Simulation summary

| Compound | Space group | Case | Method | Remark | Result |
|---|---|---|---|---|---|
| ruthenium aluminide | Pm-3m, cubic | Cr diffusion via vacancies, substitutional on the Al site, paired with V_Al | DFT-r2SCAN | in the lowest pair an atom of Ru has filled the Al vacancy and left its own site empty | Bader charge of Cr in the lowest-energy configuration 0.87 e; Cr magnetic moment in the lowest-energy configuration 2.21 Bohr magnetons; ΔV_rel (ground state) -1.6 Å^3; minimum Cr-Ru distance in the ground state 2.55 Å; minimum Cr-Al distance in the ground state 2.94 Å |
| titanium diboride | P6/mmm, hexagonal | Cr diffusion via vacancies, substitutional on the Ti site, paired with V_Ti | DFT-r2SCAN | - | QB(Cr, TS) from Bader charge analysis 0.90 e; m_Cr at the TS 1.02 Bohr magnetons; saddle-point relaxation volume 1.5 Å^3; d_min(Cr-B) at the TS 2.27 Å; d_min(Cr-Ti) at the TS 2.45 Å |
| dimolybdenum carbide | Pbcn, orthorhombic | interstitial Cr atom (Cr_i) | DFT-r2SCAN | - | Cr Bader charge 0.54 e; atomic magnetic moment of chromium 0 Bohr magnetons; V_rel 11.2 Å^3; d_min(Cr-C) 2.13 Å; d_min(Cr-Mo) 2.16 Å |
| ditantalum nitride | P-31m, trigonal | added Cr atom, on a N site, having kicked out the N atom | DFT-r2SCAN | - | Cr Bader charge -0.74 e; atomic magnetic moment of chromium 0 Bohr magnetons; V_rel 16.0 Å^3; d_min(Cr-N) 2.12 Å; d_min(Cr-Ta) 2.35 Å |